r2SCAN run on HfB2 in P6/mmm, (10-10) surface, AlB2-type structure, 16.3 Å slab, with a stepped cut in a cell of 4.69 × 4.69 Å at 96°, on one of the slab's two faces, for the Hf atom 0.72 Å below the outermost atom (remark: r2SCAN probably overstates the clean faces' magnetism) finished: Bader charge = 1.67 e, minimum Hf-B distance = 2.45 Å
r2SCAN run on intermetallic PtAl2 in Fm-3m, (100) slab, C1 (fluorite) structure, 17.7 Å slab with a step-terminated cut, 4.17 × 8.34 Å in-plane cell, on one slab surface, Al site at 0.02 Å depth below the top atom finished: Bader charge = 1.11 e, minimum Al-Pt distance = 2.527 Å